Formula & Case & Functional & Remark & Result \\
\hline
decomposition CH3NH* → CH3N* + H* over Si-terminated PtSi(011), indexed with b < a < c & - & rev-vdW-DF2 & not checked against measurements; the surface itself rearranges & ΔE_rxn (species adsorbed separately) 0.68 eV \\
gas-phase reaction LiI → Li + I & - & r2SCAN-D4//PBE0-D3(BJ) & not checked against measurements & reaction enthalpy for bond cleavage at 298 K 334.4 kJ mol⁻¹ \\
formation of [VO2(C3H2O4)(H2O)]⁻ and H2O from [VO2(OH)2]⁻ and C3H4O4 in aqueous media & ligand, in any protonation state: malonate & r2SCAN-D4/SMD//B3LYP-D4 with 12 explicit outer waters & not checked against measurements, and ωB97M-V/SMD's mean absolute error on binding constants is 1.8 log units & logarithmic equilibrium constant log K at 25 °C 1.3 \\
decomposition Si3H8* → SiH3SiH2SiH2* + H* over Si-terminated IrSi(011), indexed with b < a < c & - & rev-vdW-DF2 & not checked against measurements; an adsorbate has partly split & ΔE_rxn (species adsorbed separately) -2.12 eV \\